Calculated properties

r²SCAN+rVV10 gives the niobium tin platinum selenide NbSnPt2Se8 (P2/m) a density of states within about 0.4 eV of the Fermi level of 0.272 states/eV per atom. DFT-HSE06 gives the copper sulfide CuS (P63mc) (-1.2% biaxial strain in the (0001) plane) a density of states within about 0.4 eV of the Fermi level of 0.610 states/eV per atom, an energy relative to the unstrained cell of 1.187 meV/atom and a mean in-plane stress, positive in tension of -0.902 GPa. MS2 gives the magnesium cobalt silicide Mg3Co4Si4 (I-43m) a density of states within about 0.4 eV of the Fermi level of 0.421 states/eV per atom. DFT-r2SCAN gives HfTiNbPd (Cmm2) a density of states within about 0.4 eV of the Fermi level of 0.924 states/eV per atom. DFT-r2SCAN predicts that Ag2Au2Al intermetallic (C2/m) has a density of states within about 0.4 eV of the Fermi level of 0.250 states/eV per atom and a highest zone-centre vibration of the computed cell of 223.6 cm⁻¹. HISS gives Al6SbAsTe4 (C2/m) a density of states within about 0.4 eV of the Fermi level of 0.234 states/eV per atom and an energy of mixing from Al3SbTe2 and Al3AsTe2 in the Immm structure of 2.252 meV/atom. r²SCAN+SOC gives the lanthanum yttrium bismuth antimonide La4Y4BiSb3 (I4mm) a density of states within about 0.4 eV of the Fermi level of 0.901 states/eV per atom and an energy of mixing from LaYBi and LaYSb in the P4/nmm structure of 1.008 meV/atom. optB88-vdW gives the tungsten vanadium germanide WVGe (P4/nmm) a density of states within about 0.4 eV of the Fermi level of 0.810 states/eV per atom. HSE06+D3(BJ) gives the niobium fluoride NbF4 (I4/mmm) a density of states within about 0.4 eV of the Fermi level of 0.223 states/eV per atom. DFT-r2SCAN predicts that Rh4NiIrAl6 intermetallic (I4/mmm) has a density of states within about 0.4 eV of the Fermi level of 0.370 states/eV per atom. r²SCAN+D3(BJ) gives TaMo3S4Se4 (P3m1) a density of states within about 0.4 eV of the Fermi level of 0.190 states/eV per atom, a shear modulus (Hill average) of 35.44 GPa, a Young's modulus (Hill average) of 87.57 GPa, an elastic constant C11 of 199.6 GPa, an elastic constant C12 of 58.37 GPa and an elastic constant C13 of 9.52 GPa. DFT-PBEsol predicts that the strontium calcium nickel carbide SrCa3Ni4C4 (I-42m) has a density of states within about 0.4 eV of the Fermi level of 0.447 states/eV per atom, a highest zone-centre vibration of the computed cell of 833.0 cm⁻¹ and an energy of mixing from CaNiC and SrNiC in the P42/mmc structure of 4.802 meV/atom.